crystal; case; theory; remark; result
Hf0.5Zr0.5O2 (polar orthorhombic Pca2₁) doped with Lu on 6.25% of the cation sublattice and charge-balanced by vacancies on 1.56% of O sites; (001) epitaxial film, -2% biaxial strain, alloy modeled by one Hf15Zr15Lu2O63 SQS, polarization reversal of 32 formula units along the lowest path found without constraints; LDA; "not checked against measurements; the path passes a structure below both polar states"; ferroelectric switching barrier 30.9 meV per formula unit
wurtzite-structure GaN containing 8.33 at.% calcium and 8.33 at.% zirconium relative to total cations; uniform switching path through layered-hexagonal, (0001) film, ε_biax = -2%, one quasirandom Ga40Ca4Zr4N48 cell; HSE06 on r2SCAN+rVV10 geometries; not checked against measurements; ferroelectric switching barrier 524.3 meV per formula unit
Si- and Sn-codoped o-ZrO2 (Pca2₁), Si at 3.12% and Sn at 3.12% of the cation sublattice; zero stress, single Zr30SiSnO64 SQS, homogeneous polarization switching via Pbcm, O ions crossing the cation planes; HSE06 on r2SCAN+rVV10 geometries; not checked against measurements; ferroelectric switching barrier 177.3 meV per formula unit
Pca2₁ ZrO2 with 12.5% Ce on the cation sites; biaxially strained (+2%) (111) film, single Zr28Ce4O64 SQS, coherent polarization reversal through the tetragonal structure; r2SCAN; "not checked against measurements; probably an upper bound"; ferroelectric switching barrier 14.9 meV per formula unit
ZrO2 (polar orthorhombic Pca2₁) doped with Be on 3.12% of the cation sublattice and charge-balanced by vacancies on 1.56% of O sites; (001) epitaxial film, -2% biaxial strain, alloy modeled by one Zr31BeO63 SQS, polarization reversal of 32 formula units along the lowest path found without constraints; PBEsol; not checked against measurements; ferroelectric switching barrier 15.5 meV per formula unit
Al- and Ta-codoped o-Hf0.5Zr0.5O2 (Pca2₁), Al at 6.25% and Ta at 6.25% of the cation sublattice; biaxially strained (-2%) (001) film, single Hf14Zr14Al2Ta2O64 SQS, coherent polarization reversal through the tetragonal structure; LDA; "not checked against measurements; the tetragonal structure is distorted"; "ferroelectric switching barrier 58.9 meV per formula unit; energy offset of the reversed-polarization state from the starting state, without dopant migration 2.7 meV per formula unit; half the switched polarization along c 59.0 μC cm⁻²"
wurtzite Al0.75Sc0.25N with As on 8.33% of the anion sites; stress-free, one quasi-random Al36Sc12N44As4 cell, uniform polarization reversal through the layered hexagonal structure; HSE06 on r2SCAN+rVV10 geometries; not checked against measurements; ferroelectric switching barrier 234.7 meV per formula unit
HfO2 (polar orthorhombic Pca2₁) doped with Nd on 6.25% of the cation sublattice and charge-balanced by vacancies on 1.56% of O sites; (111) epitaxial film, -2% biaxial strain, alloy modeled by one Hf30Nd2O63 SQS, polarization reversal of 32 formula units along the lowest path found without constraints; HSE06 on r2SCAN+rVV10 geometries; not checked against measurements; ferroelectric switching barrier 31.9 meV per formula unit
HfO2 (polar orthorhombic Pca2₁) doped with Gd on 6.25% of the cation sublattice and charge-balanced by vacancies on 1.56% of O sites; biaxially strained (+2%) (111) film, single Hf30Gd2O63 SQS, coherent polarization reversal through the tetragonal structure; r2SCAN+rVV10; "not checked against measurements; the tetragonal structure is no minimum here, so the path may pass by others"; "ferroelectric switching barrier 55.4 meV per formula unit; energy offset of the reversed-polarization state from the starting state, without dopant migration 18.8 meV per formula unit; half the switched polarization along c 43.8 μC cm⁻²; spontaneous polarisation normal to the film surface, P_s,⊥ 24.9 μC cm⁻²"
wurtzite Al0.75Sc0.25N with oxygen substituted on 6.25% of anion sites and a compensating cation-vacancy concentration of 2.08% of cation sites; (0001) epitaxial film, -1% biaxial strain, alloy modeled by one Al35Sc12N45O3 SQS, polarization reversal of 48 formula units along the lowest path found without constraints; LDA; not checked against measurements; ferroelectric switching barrier 73.1 meV per formula unit
HfO2 (polar orthorhombic Pca2₁) doped with Pr on 6.25% of the cation sublattice and charge-balanced by vacancies on 1.56% of O sites; cell relaxed to zero stress, single Hf30Pr2O63 SQS, all units switched together via the tetragonal structure; PBEsol; "not checked against measurements; the tetragonal structure is distorted"; "ferroelectric switching barrier 53.6 meV per formula unit; energy offset of the reversed-polarization state from the starting state, without dopant migration 34.3 meV per formula unit; half the switched polarization along c 48.6 μC cm⁻²"
zinc-doped wurtzite BeO (16.7% of cation sites); zero external stress, single Be40Zn8O48 SQS cell, lowest-lying free (unconstrained) switching path found, 48-f.u. cell; r2SCAN+rVV10; not checked against measurements; ferroelectric switching barrier 59.2 meV per formula unit
wurtzite-structure GaN containing 8.33 at.% beryllium and 8.33 at.% zirconium relative to total cations; σ = 0, Ga40Be4Zr4N48 SQS (one configuration), homogeneous P reversal, wurtzite → h-BN-like → inverted wurtzite; r2SCAN; not checked against measurements; "ferroelectric switching barrier 368.4 meV per formula unit; energy offset of the reversed-polarization state from the starting state, without dopant migration -5.8 meV per formula unit; half the switched polarization along c 129.1 μC cm⁻²"
HfO2 in the polar orthorhombic phase (space group Pca2_1, No. 29) with uncompensated V_O on 1.56% of O sites; biaxially strained (0%) (001) film, Hf32O63 cell, single-domain polarization reversal passing through the tetragonal phase; PBEsol; not checked against measurements; "ferroelectric switching barrier 81.3 meV per formula unit; energy offset of the reversed-polarization state from the starting state, without dopant migration 0.0 meV per formula unit; half the switched polarization along c 55.1 μC cm⁻²"
Pca2₁ Hf0.25Zr0.75O2 with 3.12% Ti on the cation sites; cell relaxed to zero stress, single Zr24Hf7TiO64 SQS, all units switched together via the tetragonal structure; r2SCAN+rVV10; not checked against measurements; "ferroelectric switching barrier 46.0 meV per formula unit; energy offset of the reversed-polarization state from the starting state, without dopant migration 0.3 meV per formula unit; half the switched polarization along c 53.3 μC cm⁻²"
wurtzite-structure AlN containing 16.7 at.% calcium and 16.7 at.% silicon relative to total cations; uniform switching path through layered-hexagonal, (0001) film, ε_biax = -2%, one quasirandom Al32Ca8Si8N48 cell; HSE06 on r2SCAN+rVV10 geometries; not checked against measurements; ferroelectric switching barrier 585.1 meV per formula unit